{"formula": "HfZrAl", "sg": "P63/mmc", "xc": "r2SCAN", "phonon-limited resistivity at 300 K [μΩ cm]": 48.9}
{"formula": "AlInCaGe2", "sg": "P3m1, No. 156", "xc": "PBEsol", "phonon-limited resistivity at 300 K [μΩ cm]": 48.0}
{"formula": "MgPd5", "sg": "P-62m, No. 189", "case": "constrained to the Pd5Zn lattice", "xc": "r2SCAN", "phonon-limited resistivity at 300 K [μΩ cm]": 18.8}
{"formula": "Al3CuTi2", "sg": "Cmmm, No. 65", "case": "constrained to the Ti2PtAl3 lattice", "xc": "PBEsol", "phonon-limited resistivity at 300 K [μΩ cm]": 20.7}
{"formula": "MgHfAgZn", "sg": "F-43m", "xc": "r2SCAN", "phonon-limited resistivity at 300 K [μΩ cm]": 14.4}
{"formula": "LaPdGaN", "sg": "P4/nmm", "xc": "r2SCAN", "phonon-limited resistivity at 300 K [μΩ cm]": 29.0}
{"formula": "Al5W", "sg": "R-3c, No. 167", "xc": "PBEsol", "phonon-limited resistivity at 300 K [μΩ cm]": 18.4}
{"formula": "PtAg", "sg": "P4/mmm, No. 123", "case": "(1,1) superlattice", "xc": "r2SCAN", "phonon-limited resistivity at 300 K [μΩ cm]": 7.0}
{"formula": "Ru3Ta2Y", "sg": "P4/mmm, No. 123", "xc": "PBEsol", "phonon-limited resistivity at 300 K [μΩ cm]": 44.3}
{"formula": "Zn3Au", "sg": "P63/mmc, No. 194", "xc": "r2SCAN", "phonon-limited resistivity at 300 K [μΩ cm]": 6.1}
{"formula": "Mo2W2ZrC5", "sg": "P3m1, No. 156", "xc": "r2SCAN", "phonon-limited resistivity at 300 K [μΩ cm]": 32.0}
{"formula": "SnAuTi4C2", "sg": "P-6m2, No. 187", "case": "constrained to the V4AuSnC2 lattice", "xc": "r2SCAN", "phonon-limited resistivity at 300 K [μΩ cm]": 39.3}
{"formula": "GaSc3N", "sg": "P63/mmc, No. 194", "xc": "r2SCAN", "remark": "doubtful", "phonon-limited resistivity at 300 K [μΩ cm]": 89.3}
{"formula": "Cu7Ir", "sg": "P4/mmm, No. 123", "xc": "r2SCAN", "phonon-limited resistivity at 300 K [μΩ cm]": 6.7}
{"formula": "LaTaGe", "sg": "P4/nmm", "case": "on the lattice of LaZrGe", "xc": "PBEsol", "phonon-limited resistivity at 300 K [μΩ cm]": 63.5}
{"formula": "Al3CuAuNiZr3", "sg": "P-6, No. 174", "xc": "r2SCAN", "phonon-limited resistivity at 300 K [μΩ cm]": 75.3}